Computed values

Crystal  Space group  Method  ΔH$_f$ [eV per atom]
AlGeLi$_3$O$_5$  C2/c, #15  r²SCAN  -2.41
O$_3$RbTa  Pm-3m, #221  r²SCAN  -2.82
COY$_2$  R-3m, #166  r²SCAN  -1.95
O$_2$Pd  P6$_3$mc, #186  r²SCAN+rVV10  -0.47